Simulation summary

r2SCAN+rVV10 predicts that rhombohedral LiCdI₃ (space group R3m) has a computed isolated monolayer bandgap of 1.85 eV. DFT (PBE) gives rhombohedral TiVO₃ (space group R3c) a largest site-resolved magnetic moment of 1.48 μB, a μ_0M_s of 0.00 T and a min(E_non-FM) − EFM of -169 meV per magnetic atom.